At the r²SCAN+rVV10 level, Y(SH)₂Cl in P2₁/m shows a mean Bader basin volume (Y) of 14.3 Å³, a mean Bader basin volume (H) of 6.5 Å³, a mean Bader basin volume (S) of 24.8 Å³ and a mean Bader basin volume (Cl) of 31.8 Å³. At the r²SCAN+rVV10 level, In₃AsSe₆ in P1̄ shows a mean Bader basin volume (In) of 18.6 Å³, a mean Bader basin volume (As) of 18.8 Å³ and a mean Bader basin volume (Se) of 32.9 Å³. According to r2SCAN, La₄Ni₂InGe₄ in C2/m has a mean Bader basin volume (La) of 22.9 Å³, a mean Bader basin volume (Ni) of 16.4 Å³, a mean Bader basin volume (In) of 30.8 Å³ and a mean Bader basin volume (Ge) of 23.8 Å³. At the r2SCAN level, Zn4Si2O7(OH)2·H2O in Imm2 shows a mean Bader basin volume (Zn) of 10.9 Å³, a mean Bader basin volume (H) of 2.4 Å³, a mean Bader basin volume (Si) of 2.8 Å³ and a mean Bader basin volume (O) of 17.1 Å³. According to r2SCAN, Nb₄NiSi in P4/mcc has a mean Bader basin volume (Nb) of 16.1 Å³, a mean Bader basin volume (Ni) of 14.5 Å³ and a mean Bader basin volume (Si) of 16.6 Å³. At the r2SCAN level, Ru₂HfSi in P4/mmm shows a mean Bader basin volume (Ru) of 16.9 Å³, a mean Bader basin volume (Hf) of 11.3 Å³ and a mean Bader basin volume (Si) of 13.0 Å³. At the r2SCAN level, Gd2HfN3 in P-3m1 shows a mean Bader basin volume (Gd) of 14.9 Å³, a mean Bader basin volume (Hf) of 11.4 Å³ and a mean Bader basin volume (N) of 14.0 Å³. At the r²SCAN+rVV10 level, Y₈AsTe₄Se₃ in R3̄m shows a mean Bader basin volume (Y) of 16.6 Å³, a mean Bader basin volume (As) of 33.5 Å³, a mean Bader basin volume (Te) of 40.0 Å³ and a mean Bader basin volume (Se) of 31.9 Å³. According to r²SCAN+U, AlTaW2O8 in P2/c has a mean Bader basin volume (Al) of 3.3 Å³, a mean Bader basin volume (Ta) of 8.9 Å³, a mean Bader basin volume (W) of 11.0 Å³ and a mean Bader basin volume (O) of 12.0 Å³. According to r²SCAN+rVV10, Y2MgSe in R-3m has a mean Bader basin volume (Y) of 20.7 Å³, a mean Bader basin volume (Mg) of 36.7 Å³ and a mean Bader basin volume (Se) of 29.9 Å³. At the r2SCAN level, La6FeRh2 in P21/c shows a mean Bader basin volume (La) of 29.8 Å³, a mean Bader basin volume (Fe) of 22.2 Å³ and a mean Bader basin volume (Rh) of 32.2 Å³. According to r2SCAN, BaLaCu₂O₅ in P4/mmm has a mean Bader basin volume (Ba) of 21.5 Å³, a mean Bader basin volume (La) of 17.1 Å³, a mean Bader basin volume (Cu) of 9.5 Å³ and a mean Bader basin volume (O) of 12.2 Å³.